r2SCAN meta-GGA gives the (10-11) surface of MoPd4 (R-3m) (7.1 Å film) a mean distance to the nearest neighbour of 2.673 Å, a distance between the film's outermost nuclei of 6.537 Å and a shortest distance between two atoms of 2.629 Å.

r2SCAN meta-GGA predicts that the (010) surface of Bi2AgS3F (#11) (t_film = 9.8 Å) has a mean distance to the nearest neighbour of 2.460 Å, a distance between the film's outermost nuclei of 8.783 Å and a shortest distance between two atoms of 2.108 Å.